Crystal, System, Theory, Remark, O K-edge absorption threshold (taken at a cross-section of 0.25 Mb) [eV], O K-edge XAS centroid (528–548 eV) [eV], 1st peak energy in O K-XANES (of 5 peaks) [eV], Energy of the 2nd of 5 maxima in the oxygen K-edge X-ray absorption spectrum [eV], O K-edge absorption peak energy (3rd of 5 peaks) [eV], O K-edge XANES peak energy (peak 4 of 5) [eV]
"a-InGaZnO4 (low density, 4.75 g/cc)", "O atom (neighbours Ga at 1.82 Å (which has 4 O), Ga at 1.85 Å (4 O), In at 2.15 Å (5 O); 3.75 Å from the defect) at an O vacancy (charge +2; the missing O was bonded to 1 In, 1 Ga and 2 Zn; nearest metals Zn at 1.9 Å, Ga at 2.2 Å, In at 2.6 Å, Zn at 2.7 Å and Zn at 3.0 Å), 1 eV smearing, energy calibration from the experimental ZnO peak position", r2SCAN with a full core hole, such values missed their lab check; a learned potential made the glass; includes a lasting rearrangement of the glass, 532.21, 539.01, 535.3, 537.0, 543.0, 545.3